DFT (r2SCAN) run on CsNdP4O12 (cesium neodymium tetraphosphate) (space group P21), (10-1) surface, terminated by half a plane of O over 2 O, half a plane of O and NdP finished: Δz of surface O (positive away from the slab center) = 0.31 Å
DFT (r2SCAN) run on ordered Mg0.5Zn0.5S (112) surface (space group P-4m2), terminated by MgZnS2 over MgZnS2 finished: Δz of surface S (positive away from the slab center) = 0.10 Å, Δz of surface Zn (positive away from the slab center) = -0.45 Å, Δz of surface Mg (positive away from the slab center) = -0.33 Å
r²SCAN+rVV10 run on SnPtS4 (001) surface (space group P2/m), terminated by S over S and PtSn finished: Δz of surface S (positive away from the slab center) = 0.00 Å
DFT (r2SCAN) run on FeB-type PtNd (100) surface, terminated by Pt over Nd finished: Δz of surface Pt (positive away from the slab center) = -0.27 Å
DFT (r2SCAN) run on NbInO3 (0001) surface (space group R-3), terminated by In over 3 O finished: Δz of surface In (positive away from the slab center) = 0.00 Å
DFT (r2SCAN) run on Y5Ge4 (001) surface (space group Cmce), terminated by 2 Y over Ge finished: Δz of surface Y (positive away from the slab center) = -0.23 Å
DFT (r2SCAN) run on Cu2BaO3 (111) surface (space group Cmmm), terminated by O over Cu finished: Δz of surface O (positive away from the slab center) = -0.38 Å
r²SCAN+rVV10 run on TcSbO2F8 (001) surface (space group P21/c), terminated by half a plane of F over half a plane of F, O, F and TcF2 finished: Δz of surface F (positive away from the slab center) = -0.04 Å
r²SCAN+U run on FeMnBaF7 (011) surface (space group P21/c), terminated by F over F, half a plane of F and BaFeF finished: Δz of surface F (positive away from the slab center) = -0.18 Å
DFT (r2SCAN) run on Ba2NiReO6 (space group Fm-3m), (100) surface, ending in half a plane of Ba over O finished: Δz of surface Ba (positive away from the slab center) = -0.20 Å
DFT (r2SCAN) run on RbSbF6 (rubidium hexafluoroantimonate) (space group R-3), (10-11) surface, terminated by half a plane of Rb over F finished: Δz of surface Rb (positive away from the slab center) = -0.42 Å
DFT (r2SCAN) run on Al2ZnPt2 (10-10) surface (space group P-3m1), terminated by half a plane of Zn over PtAl finished: Δz of surface Zn (positive away from the slab center) = 0.00 Å